Calculated properties

Calculations on a Tl(0001)/Al-terminated Ti2AlC(0001) stack with r2SCAN+rVV10 yield a work of separation of 1.17 J/m², an adhesion work (no more than twice the surface energy of the metal) of 0.94 J/m², a contact angle θ of 0 ° and an interface spacing of 2.62 Å.
With r2SCAN+rVV10 with HSE06 band edges, we obtain for hexagonal WSe2(0001) with an orthorhombic Ca2Ge(100) overlayer a hole barrier from Ca2Ge into WSe2 of 1.31 eV and an electron barrier from WSe2 into Ca2Ge of 0.59 eV.
With r2SCAN with HSE06's opening, we obtain for a-SiO2/largely crystalline HfO2 with a layer of (Dy,Ti)Ox, Dy:Ti = 50:50 (remark: a learned potential made the glass; 4f levels left out) a computed slab Eg of 4.385 eV.
With r2SCAN+rVV10, we obtain for a chalcopyrite MgGeAs2(001)/tetragonal BaZrN2(001) stack a work of separation of 1.73 J/m², a shortest nearest-neighbor distance across the interface of 1.89 Å and a dipole-induced potential shift at the interface of 4.11 eV.
Calculations on ZrO2 covered by crystalline HfTaC2, with 2 O/nm² at the interface with r2SCAN (remark: a learned potential made the glass; this method failed its lab check) yield an effective work function of 4.588 eV.
With r2SCAN, we obtain for HfPt3 on top of AlN(000-1) an energy per unit interface area of 2.00 J/m².
Calculations on ErAu2 on top of 6H-SiC(000-1) with r2SCAN with HSE06 band edges (remark: this method failed its lab check; 4f levels left out) yield a Schottky barrier Φn of 2.17 eV and a Schottky barrier Φp of 0.74 eV.
With r2SCAN+rVV10, we obtain for a B2 TmTl(100)/monoclinic AlGa3N4(010) [wurtzite (11-20)] stack a shortest nearest-neighbor distance across the interface of 2.11 Å and a dipole-induced potential shift at the interface of -0.88 eV.